Calculated properties

| Formula | Theory | Remark | Reaction energy (each species adsorbed separately) [eV] |
|---|---|---|---|
| Al(C2H5)2Cl* → Al(C2H5)2* + Cl* step on a η2-CuAl(001) slab with Al/Cu termination, Miller indices referred to axes b < c < a | RPBE//rev-vdW-DF2 | this method puts whole depositions too far uphill | 0.12 |